Computed values

crystal & symmetry & case & functional & remark & result \\
\hline
zinc-blende AlP & F-43m & Si on P's site, charge -1, no free-carrier scattering, 1e20 defects/cm³ & r2SCAN + T-matrix and Boltzmann transport & this method missed its lab check on dopants that give free carriers; the defect's scattering is probably a little low; the change in the bonds probably reaches beyond the atoms calculated & mean inverse phonon lifetime at 1 THz from defect-induced force-constant changes alone 0.013 ns⁻¹; mean inverse phonon lifetime at 1.5 THz from defect-induced force-constant changes alone 0.074 ns⁻¹; mean inverse phonon lifetime at 2 THz from defect-induced force-constant changes alone 0.27 ns⁻¹; mean inverse phonon lifetime at 3 THz from defect-induced force-constant changes alone 2.8 ns⁻¹; mean inverse phonon lifetime at 4 THz from defect-induced force-constant changes alone 25 ns⁻¹; mean inverse phonon lifetime at 6 THz from defect-induced force-constant changes alone 30 ns⁻¹ \\
wurtzite AlN & - & Mn atom occupying an Al lattice site, neutral defect with 4 unpaired electrons, concentration 1 × 10²⁰ cm⁻³ & HSE06 (partly with r2SCAN force constants) + T-matrix and Boltzmann transport & the same calculation in r2SCAN missed its lab check; leaves out scattering by the defect's spin or reorientation & mean inverse phonon lifetime at 2 THz from defect-induced force-constant changes alone 1.1 ns⁻¹; mean inverse phonon lifetime at 3 THz from defect-induced force-constant changes alone 5.9 ns⁻¹; mean inverse phonon lifetime at 4 THz from defect-induced force-constant changes alone 22 ns⁻¹; mean inverse phonon lifetime at 6 THz from defect-induced force-constant changes alone 120 ns⁻¹; mean inverse phonon lifetime at 8 THz from defect-induced force-constant changes alone 79 ns⁻¹; mean inverse phonon lifetime at 12 THz from defect-induced force-constant changes alone 43 ns⁻¹ \\